Simulation summary

## Tl2PtBr5F in I4mm, #107
SevenNet-0 (machine-learned potential) results
remark: without LO-TO splitting
highest-frequency Γ mode without LO–TO splitting: 461 cm⁻¹

## MgPdZn in Amm2
DFT (PBEsol) results
remark: without LO-TO splitting
highest-frequency Γ mode without LO–TO splitting: 307 cm⁻¹

## HfPdAuGa in F-43m, #216
MACE-MPA-0 (machine-learned potential) results
remark: without LO-TO splitting
highest-frequency Γ mode without LO–TO splitting: 146 cm⁻¹

## B2 RhAl
r2SCAN meta-GGA results
remark: without LO-TO splitting
highest-frequency Γ mode without LO–TO splitting: 290 cm⁻¹